First-principles data

Q: What does r2SCAN shifted to the HSE06 gap give for Rb3YSb2O6 [P-3m1]?
A: The refractive index extrapolated to infinite wavelength is 1.85, the ion-clamped dielectric constant is 3.42, the n(589 nm) is 1.90, the long-wavelength refractive-index anisotropy is 0.071, the birefringence at 589 nm is 0.088 and the Abbe coefficient is 22.

Task: estimate the r2SCAN+U shifted to the HSE06 gap result for NiV2(PO4)3 [P-1].
Answer: refractive index extrapolated to infinite wavelength 2.06, ion-clamped dielectric constant 4.22, n(589 nm) 1.36, long-wavelength refractive-index anisotropy 0.255, birefringence at 589 nm 0.857 and absorption threshold for vertical transitions at α = 1 μm⁻¹ 1.41 eV

Q: What does r2SCAN shifted to the HSE06 gap give for NaCa2ReN4 [Pmn2_1]?
A: The refractive index extrapolated to infinite wavelength is 2.20, the ion-clamped dielectric constant is 4.84, the n(589 nm) is 2.30, the long-wavelength refractive-index anisotropy is 0.049, the birefringence at 589 nm is 0.060 and the Abbe coefficient is 15.

Q: What does r2SCAN shifted to the HSE06 gap give for MgCdS2 [I-42d]?
A: The refractive index extrapolated to infinite wavelength is 2.12, the ion-clamped dielectric constant is 4.49, the n(589 nm) is 2.21, the long-wavelength refractive-index anisotropy is 0.009, the birefringence at 589 nm is 0.010 and the Abbe coefficient is 17.

Task: estimate the r2SCAN shifted to the HSE06 gap result for AgGe2O2(AsO4) [C2/c].
Answer: refractive index extrapolated to infinite wavelength 1.92, ion-clamped dielectric constant 3.68, n(589 nm) 1.96, long-wavelength refractive-index anisotropy 0.115, birefringence at 589 nm 0.126 and Abbe coefficient 29

Task: estimate the r2SCAN shifted to the HSE06 gap result for Pt2Sc2O7 [Fd-3m].
Answer: refractive index extrapolated to infinite wavelength 2.42, ion-clamped dielectric constant 5.85, n(589 nm) 2.51, Abbe coefficient 23, absorption threshold for vertical transitions at α = 1 μm⁻¹ 4.10 eV and theoretical absorption onset relative to the band gap 0.54 eV

Q: What does r2SCAN shifted to the HSE06 gap give for CsBH4 [P42/nmc]?
A: The refractive index extrapolated to infinite wavelength is 1.52, the ion-clamped dielectric constant is 2.31, the n(589 nm) is 1.54, the long-wavelength refractive-index anisotropy is 0.001, the birefringence at 589 nm is 0.001 and the Abbe coefficient is 50.
When CsBH4 (Fm-3m) is measured, the refractive index is 1.498 (at 589 nm).

Q: What does r2SCAN+U shifted to the HSE06 gap give for V2O3F [C2]?
A: The refractive index extrapolated to infinite wavelength is 2.49, the ion-clamped dielectric constant is 6.19, the n(589 nm) is 3.26, the long-wavelength refractive-index anisotropy is 0.233, the birefringence at 589 nm is 0.459 and the absorption threshold for vertical transitions at α = 1 μm⁻¹ is 2.06 eV.

Q: What does r2SCAN+U+rVV10 shifted to the HSE06 gap give for KMoOCl4 [P21/c]?
A: The refractive index extrapolated to infinite wavelength is 1.93, the ion-clamped dielectric constant is 3.74, the n(589 nm) is 2.01, the long-wavelength refractive-index anisotropy is 0.049, the birefringence at 589 nm is 0.077 and the Abbe coefficient is 15.

Q: What does r2SCAN shifted to the HSE06 gap give for RbKCdO2 [I4mm]?
A: The refractive index extrapolated to infinite wavelength is 1.79, the ion-clamped dielectric constant is 3.20, the n(589 nm) is 1.85, the long-wavelength refractive-index anisotropy is 0.280, the birefringence at 589 nm is 0.329 and the Abbe coefficient is 16.

Task: estimate the r2SCAN shifted to the HSE06 gap result for Ca2Te3O8 [C2/c].
Answer: refractive index extrapolated to infinite wavelength 1.83, ion-clamped dielectric constant 3.34, n(589 nm) 1.87, long-wavelength refractive-index anisotropy 0.119, birefringence at 589 nm 0.134 and Abbe coefficient 29

Q: What does r2SCAN+rVV10 shifted to the HSE06 gap give for CdCl6 [P-1]?
A: The refractive index extrapolated to infinite wavelength is 1.93, the ion-clamped dielectric constant is 3.73, the n(589 nm) is 2.00, the long-wavelength refractive-index anisotropy is 0.673, the birefringence at 589 nm is 0.793 and the absorption threshold for vertical transitions at α = 1 μm⁻¹ is 3.83 eV.

Q: What does r2SCAN+U shifted to the HSE06 gap give for Na2InVF8 [Cmmm]?
A: The refractive index extrapolated to infinite wavelength is 1.44, the ion-clamped dielectric constant is 2.07, the n(589 nm) is 1.45, the long-wavelength refractive-index anisotropy is 0.063, the birefringence at 589 nm is 0.067 and the Abbe coefficient is 72.

Task: estimate the r2SCAN+rVV10 shifted to the HSE06 gap result for LiGeVTe3 [P2_1/m].
Answer: refractive index extrapolated to infinite wavelength 3.93, ion-clamped dielectric constant 15.5, n(589 nm) 3.99, long-wavelength refractive-index anisotropy 0.866, birefringence at 589 nm 0.159 and absorption threshold for vertical transitions at α = 1 μm⁻¹ 0.59 eV

Q: What does r2SCAN shifted to the HSE06 gap give for LiBi2TaS6 [R3]?
A: The refractive index extrapolated to infinite wavelength is 3.19, the ion-clamped dielectric constant is 10.2, the n(589 nm) is 4.25, the long-wavelength refractive-index anisotropy is 0.258, the birefringence at 589 nm is 0.575 and the absorption threshold for vertical transitions at α = 1 μm⁻¹ is 1.93 eV.

Q: What does r2SCAN shifted to the HSE06 gap give for La2MnTiS6 [P21/c]?
A: The refractive index extrapolated to infinite wavelength is 2.96, the ion-clamped dielectric constant is 8.76, the n(589 nm) is 3.73, the long-wavelength refractive-index anisotropy is 0.103, the birefringence at 589 nm is 0.532 and the absorption threshold for vertical transitions at α = 1 μm⁻¹ is 1.88 eV.